Within transition-state theory on HSE06-D3(BJ)//r2SCAN+rVV10 (no better than guessing on published processes), the initial uptake of tetrakis(tert-butoxo)hafnium with no inhibitor on native tungsten oxide, modeled as amorphous WO3 with 4.1 OH groups per nm², relative to amorphous HfO2 with 6.7 OH groups per nm² (precursor pressure of 10 Pa) (remark: r2SCAN+rVV10 missed its lab check on sticking probabilities; first steps on ideal surfaces, not a film's selectivity; one patch of a glass that a learned potential made; this approach missed its lab check on selectivity; uptake on oxidised W may be too high) is found to have a decades of uptake selectivity, oxidised W over HfO2, at 150 °C of 0.0, a decades of uptake selectivity, oxidised W over HfO2, at 250 °C of 0.0 and a decades of uptake selectivity, oxidised W over HfO2, at 350 °C of 0.0.